Simulation summary

Compound	Symmetry	Case	Functional	Remark	Isotropic hyperfine interaction with the ²⁹Si nucleus [MHz]	A_dip(²⁹Si) (A∥ = A_iso + 2A_dip) [MHz]
diamond cubic Si	Fd-3m	S on Si's site next to Zn on Si's site, charge +1, spin 1/2, about Cs symmetry, nucleus: Si with 3 Si at 2.32 to 2.36 Å and 1 Zn at 2.41 Å, with the most spin, mean of 2 alike	r2SCAN on HSE06 geometries	probably depends on the cell's size; the isotropic part lacks core polarization	-47.6	-16.1